Calculated properties

r²SCAN gives Co7 Mn2 Y3 (space group R-3m, rhombohedral) a worst-axis resistivity scaling figure of merit ρ_0 × λ of 25.6 ×10⁻¹⁶ Ω m² and a current spin polarisation P of 41 %.

r²SCAN gives Ta1 Ti5 Zn4 (space group P4/mmm, tetragonal) a worst-axis resistivity scaling figure of merit ρ_0 × λ of 81.0 ×10⁻¹⁶ Ω m².

r²SCAN predicts that Hf2 Ni9 Y1 (space group R-3m, rhombohedral) has a worst-axis resistivity scaling figure of merit ρ_0 × λ of 20.1 ×10⁻¹⁶ Ω m² and a current spin polarisation P of -4 %.

r²SCAN predicts that La2 Si1 Zn3 (space group Fmmm, orthorhombic) has a worst-axis resistivity scaling figure of merit ρ_0 × λ of 36.6 ×10⁻¹⁶ Ω m² and a current spin polarisation P of 29 %.